DFT results

| Crystal | Symmetry | System | Theory | Remark | a_iso(²⁷Al) [MHz] | Axial part b of the aluminum-27 hyperfine interaction (A∥ = A_iso + 2b) [MHz] |
|---|---|---|---|---|---|---|
| alpha-aluminum oxide | R-3c | complex of an Y-for-Al substitution and a native O interstitial, charge +1, spin 1/2, about C1 symmetry, nucleus: Al with 6 O at 1.77 to 1.96 Å, 1.79 Å from the atom with the most spin | HSE06 | the isotropic part lacks core polarization | -17.1 | 1.46 |